Calculated properties

r²SCAN+rVV10 predicts that Mg4N2S (R-3m) has a shear modulus G of 45 GPa and a Young's modulus of elasticity of 116 GPa. DFT-r2SCAN predicts that AlTi3N4 (No. 221) has a magnetic moment per atom of 0.00 μ_B/atom. DFT-r2SCAN gives Lu3CuSiS7 (No. 173) a mass density of 5.99 g/cm3, an energy relative to the most stable decomposition products of 18 meV per atom and an E_coh of 5.17 eV per atom. DFT-r2SCAN gives Gd2B4O9 (P-1) a magnetic moment per atom of 0.00 μ_B/atom. DFT-r2SCAN predicts that a (114)-oriented surface of Ac3Cu4Si4 (No. 71) has an E_vac − E_F of 3.27 eV. RPBE gives the (013) surface of NiTh2N3 (Immm) a RPBE-calculated hydrogen adsorption energy ΔE_H* of -0.70 eV. DFT-r2SCAN gives K4Li2CaSiAs4 (No. 121) a calculated band gap of 1.21 eV. r²SCAN+rVV10 gives ZrNiGe (P-62m) a magnetic moment per atom of 0.00 μ_B/atom. a fit to the RPA's screening (on r²SCAN's bands) gives Na2PtSe2 (No. 36) a reciprocal screening length of 1.17 Å⁻¹. DFT-r2SCAN gives the (0001) surface of Au2Al3Pb (P-3m1) a γ_surf of 0.26 J/m2. r²SCAN, against HSE06's band edges predicts that hydrogen in an interstitial position in CuScS2 (No. 12) has a donor level below the CBM of 0.60 eV, an acceptor ionization energy of 1.38 eV, a deepest defect energy level (above the VBM or below the CBM, whichever is closer) of 0.60 eV and an E_f(H_i⁺, E_F = E_VBM) of 0.70 eV. DFT-PBEsol gives KNb13O33 (Pmmm) a calculated band gap of 1.80 eV. HSEsol predicts that Mg3Se2S (No. 9) has a calculated band gap of 3.74 eV. r²SCAN+rVV10 gives Sr3CuSbTe2 (No. 194) a shear modulus G of 29 GPa and a Young's modulus of elasticity of 72 GPa. DFT-r2SCAN gives Na3LaMo4O12 (Im-3) a shear modulus G of 99 GPa and a Young's modulus of elasticity of 246 GPa. DFT-r2SCAN gives Ti3O2N2 (Cmmm) a mass density of 4.67 g/cm3, an energy relative to the most stable decomposition products of 101 meV per atom, an E_coh of 6.62 eV per atom and a N(E_F) of 0.44 per eV per atom. r²SCAN+rVV10 gives Cu2MgSiTe4 (No. 31) a calculated band gap of 0.69 eV. DFT-PBEsol gives Ba2Y2(CN2)5 (C2/m) an average volume per atom of 15.0 Å3/atom. DFT-r2SCAN predicts that Zr4TaN5 (No. 139) has a shear modulus G of 153 GPa and a Young's modulus of elasticity of 388 GPa. DFT-HSE06 predicts that SrGaSbO (R3m) has a calculated direct band gap of 1.79 eV and a calculated energy gap including spin-orbit interaction of 1.47 eV. DFT-r2SCAN predicts that Ba7SrPb6Ti2O24 (No. 155) (gap: HSE06, wavelength: 589, thickness: 500) has a calculated Kane energy at the minimum direct band gap of 0.00 eV. DFT-r2SCAN predicts that a (311)-oriented surface of HfSn2 (No. 70) has a molecular H2 adsorption energy (DFT, r2SCAN) of -0.48 eV. DFT-r2SCAN gives La2MgTe3Se (No. 62) a shear modulus G of 13 GPa and a Young's modulus of elasticity of 35 GPa. DFT-r2SCAN gives Cu3WAsSe3 (No. 217) (spin polarization neglected) a mass density of 6.49 g/cm3 and an E_coh of 4.05 eV per atom. an optimally tuned hybrid (PBE-based, with a spin-orbit correction) gives W3TeS5 (No. 36) a calculated E_g^dir − E_g (optimally tuned hybrid) of 0.33 eV. DFT-r2SCAN gives Co2TiSi (Fm-3m) a calculated band gap of 0.00 eV. DFT-HSE06 predicts that Bi8In3IrTa4O27S (P1) has a calculated band gap of 2.42 eV. r²SCAN+rVV10 predicts that RbGd2AlTa2O10 (No. 14) has a magnetic moment per atom of 0.00 μ_B/atom. RPBE gives a (010)-oriented surface of CsNi20N4 (No. 65) a γ_surf of 0.19 J/m2. DFT-HSE06 predicts that Li2MgHf2N4 (No. 194) has a calculated band gap of 2.50 eV. DFT-r2SCAN gives RbBa4O4 (No. 87) a K_0 of 47 GPa. DFT-r2SCAN gives Li2VS2 (P-3m1) a maximum local magnetic moment of 2.44 μ_B, a magnetisation μ_0M of 0.00 T and an energy gain of the FM state over the most stable alternative spin configuration of -34 meV per magnetic atom.